At the r²SCAN level, the (10-10) surface of NdRu3B2 (P6/mmm) shows a surface energy γ of 2.24 J m-2. According to r²SCAN, the (111) surface of ScRu3C (Pm-3m) has a surface energy γ of 2.58 J m-2. At the r²SCAN level, a (0001)-oriented surface of ZrSnW2S6 (P63/m, no. 176) (another termination) (remark: may be polar) shows a surface energy γ of 0.46 J m-2. According to r²SCAN, a (101)-oriented surface of BaTm2NiO5 (P4/mbm, no. 127) (treated as non-magnetic) has a surface energy γ of 1.41 J m-2. According to r2SCAN+rVV10, a (110)-oriented surface of Cs2YbCl4 (I4/mmm, no. 139) has a surface energy γ of 0.42 J m-2. According to r²SCAN, a (105)-oriented surface of SrNi2B2 (I4/mmm, no. 139) (treated as non-magnetic) has a surface energy γ of 1.46 J m-2. According to GGA-PBE, a (331)-oriented surface of Pt2BeZn (Fm-3m, no. 225) has a surface energy γ of 1.27 J m-2. According to r2SCAN+rVV10, the (0001) surface of LiBi2Th4Te3 (R-3m) has a surface energy γ of 0.31 J m-2.